Simulation summary

| Formula | Symmetry | System | Method | Remark | Result |
|---|---|---|---|---|---|
| orthorhombic In3GaAsSb3 | Pmm2 | - | PBEsol | - | largest Sb–ligand distance in the first coordination shell 2.799 Å |
| orthorhombic Ag3Sb | Pmm2 | - | PBEsol | - | largest Sb–ligand distance in the first coordination shell 3.153 Å |
| monoclinic Ga6P4SbAs | Pm | under biaxial strain of -2.4% in the (001) plane | PBEsol | - | largest Sb–ligand distance in the first coordination shell 2.585 Å; strain along the (001) plane normal 1.152 % |
| monoclinic BiSbSeTe2 | C2/m | under biaxial strain of -0.8% in the (100) plane | r²SCAN+D3(BJ) | - | largest Sb–ligand distance in the first coordination shell 3.059 Å; strain along the (100) plane normal 0.834 % |
| monoclinic BaSb2 | P21/m | under biaxial strain of -1.5% in the (001) plane | r2SCAN | - | largest Sb–ligand distance in the first coordination shell 2.900 Å; strain along the (001) plane normal 2.014 % |
| orthorhombic InAlPSb | Pmm2 | - | PBE | - | largest Sb–ligand distance in the first coordination shell 2.789 Å |
| orthorhombic In4Ga2As3Sb3 | Amm2 | P = 6 GPa | PBEsol | - | largest Sb–ligand distance in the first coordination shell 2.985 Å; relative volume change -9.566 % |
| monoclinic BiSbTe3 | Cm | P = 2 GPa | PBE+D3(BJ) | - | largest Sb–ligand distance in the first coordination shell 3.236 Å; relative volume change -5.212 % |
| monoclinic SbFeO2F2 | C2/c | P = 4 GPa | r2SCAN | - | largest Sb–ligand distance in the first coordination shell 2.168 Å; relative volume change -5.240 % |
| orthorhombic Au3In5Sn3Sb | Amm2 | under biaxial strain of +0.75% in the (001) plane | PBEsol | - | largest Sb–ligand distance in the first coordination shell 3.150 Å; strain along the (001) plane normal -0.945 % |
| monoclinic ordered In0.5Al0.5Sb | Cm | uniaxially strained by -1% along [001] | PBEsol | - | largest Sb–ligand distance in the first coordination shell 2.824 Å; mean transverse strain ε_trans 0.315 % |
| orthorhombic Li2AgSb | Cmcm | - | PBE | - | largest Sb–ligand distance in the first coordination shell 3.135 Å |
| monoclinic In5GaSb6 | C2/m | P = 0.5 GPa | r2SCAN | - | largest Sb–ligand distance in the first coordination shell 3.090 Å; relative volume change -0.860 % |
| InSb | Immm | -1.5% biaxial strain in the (100) plane | PBEsol | - | largest Sb–ligand distance in the first coordination shell 3.211 Å; strain along the (100) plane normal 1.309 % |
| Ca2FeSbO6 | P21/m | +3% biaxial strain in the (100) plane | PBE | not the ground state | largest Sb–ligand distance in the first coordination shell 2.084 Å; strain along the (100) plane normal -2.411 % |
| monoclinic Ge2Sb2Te5 | Cm | under biaxial strain of +2% in the (001) plane | PBE | - | largest Sb–ligand distance in the first coordination shell 3.351 Å; strain along the (001) plane normal -0.589 % |
| monoclinic Ni3Sn2Sb2 | C2/m | uniaxially strained by -0.5% along [001] | PBE | - | largest Sb–ligand distance in the first coordination shell 2.729 Å; mean transverse strain ε_trans 0.160 % |
| monoclinic Ga7P4Sb3 | Cm | under biaxial strain of +1.5% in the (001) plane | PBE | - | largest Sb–ligand distance in the first coordination shell 2.713 Å; strain along the (001) plane normal -0.990 % |
| orthorhombic In2GaSb3 | Imm2 | - | PBEsol | - | largest Sb–ligand distance in the first coordination shell 2.812 Å |
| AuAg8In2Sb | Amm2 | +1.6% biaxial strain in the (001) plane | PBE | - | largest Sb–ligand distance in the first coordination shell 3.235 Å; strain along the (001) plane normal -1.810 % |
| monoclinic Ga3Al3As2Sb4 | Cm | under biaxial strain of -2.4% in the (100) plane | r2SCAN | - | largest Sb–ligand distance in the first coordination shell 2.671 Å; strain along the (100) plane normal 1.457 % |
| orthorhombic Sb2S | Cmce | - | PBEsol | - | largest Sb–ligand distance in the first coordination shell 3.245 Å |
| orthorhombic TaSb2VO10 | Amm2 | under biaxial strain of +0.75% in the (010) plane | PBEsol | - | largest Sb–ligand distance in the first coordination shell 2.012 Å; strain along the (010) plane normal -0.189 % |
| monoclinic MnZnSb2O7 | C2 | uniaxially strained by -1.6% along [010] | PBE | - | largest Sb–ligand distance in the first coordination shell 2.100 Å; mean transverse strain ε_trans 0.471 % |
| In5PAs2Sb2 | Imm2 | +1.5% biaxial strain in the (001) plane | PBE | - | largest Sb–ligand distance in the first coordination shell 2.876 Å; strain along the (001) plane normal -1.591 % |
| Bi2Sb4Se2Te7 | C2/m | +2.4% uniaxial strain along [010] | PBE+D3(BJ) | - | largest Sb–ligand distance in the first coordination shell 3.103 Å; mean transverse strain ε_trans -0.813 % |
| orthorhombic InGaNSb | Pmc21 | uniaxially strained by +2% along [001] | r2SCAN | - | largest Sb–ligand distance in the first coordination shell 2.860 Å; mean transverse strain ε_trans -0.569 % |